Calculated properties

With r2SCAN, we obtain for BiSbO3 (R3m) an average electron effective mass of 0.40 m0.

Calculations on mullite-type Bi2Al4O9 with r2SCAN yield an average electron effective mass of 0.60 m0.

With r2SCAN+rVV10, we obtain for Bi2S2IBr (Pmm2) an average electron effective mass of 0.22 m0.

Calculations on HfSe3 (P21/m) with r2SCAN yield an average electron effective mass of 0.32 m0.

Calculations on La2GeI2 (P-3m1) with r2SCAN+rVV10 yield an average electron effective mass of 0.41 m0.

With r2SCAN, we obtain for La2CBr2 (R-3m) an average electron effective mass of 0.72 m0.

With r2SCAN, we obtain for CdZnGe2O6 (C2/c) an average electron effective mass of 0.29 m0.

With r2SCAN+rVV10, we obtain for orthorhombic Sr2Si (Pnma) an average electron effective mass of 0.28 m0.

As measured, AgI (phase not stated) has an electron mass of 0.53 m_e (weighted average over directions). With r2SCAN+D4, we obtain for AgI (P6_3/mmc) an average electron effective mass of 0.16 m0.

With r2SCAN, we obtain for Sr2AlSbO6 (Fm-3m) an average electron effective mass of 0.34 m0.

Calculations on NaLaO2 (I4_1/amd) with r2SCAN yield an average electron effective mass of 0.46 m0.

With r2SCAN, we obtain for La2Cd3Sn3O12 (P-1) an average electron effective mass of 0.30 m0.

With r2SCAN+rVV10, we obtain for MnSbS2Cl (Pnma) an average electron effective mass of 0.55 m0.

With r2SCAN, we obtain for ScCdAsSe (P3m1) an average electron effective mass of 0.77 m0.

Calculations on Si2OI2 (C2/m) with r2SCAN+D4 yield an average electron effective mass of 0.35 m0.

With r2SCAN, we obtain for Tl2Ba2Si2O7 (R-3m) an average electron effective mass of 1.20 m0.

With r2SCAN, we obtain for Li4Ca3Si2N6 (C2/m) an average electron effective mass of 0.72 m0.

In the lab, SnSe2 (P-3m1) shows an electron mass of 2.9 m_e (trigonal, density-of-states). Calculations on 1T-SnSe2 (P-3m1) with r2SCAN+rVV10 yield an average electron effective mass of 0.35 m0.

Calculations on MgZnO2 (P4/mmm) with r2SCAN yield an average electron effective mass of 0.27 m0.

With r2SCAN+D4, we obtain for GaSeI (P3m1) an average electron effective mass of 0.17 m0.

Calculations on cubic CdO2 (Pa-3) with r2SCAN yield an average electron effective mass of 2.51 m0.

Calculations on CdI2-type HfS2 with r2SCAN+rVV10 yield an average electron effective mass of 0.65 m0.

With r2SCAN, we obtain for ZnBe2Se3 (Imm2) an average electron effective mass of 0.39 m0.

Calculations on Sr2GaSbO6 (R3) with r2SCAN yield an average electron effective mass of 0.41 m0.